thallium vanadium fluoride (Tl2VF6) [Fm-3m, no. 225], -0.8% uniaxial strain along [111] by MACE-MPA-0 (machine-learned potential) => atomic volume 19.2 A^3/atom
Ba1 Li1 S1 Sc1 Se2 [Cmcm, no. 63], +2% biaxial strain in the (100) plane by PBEsol => atomic volume 23.2 A^3/atom